Computed values

1. cubic TmMg(110) deposited on trigonal Ge2Sb2Te5(0001): r2SCAN+rVV10 (remark: this method failed a lab check: work of separation) interface separation energy 1.70 J/m²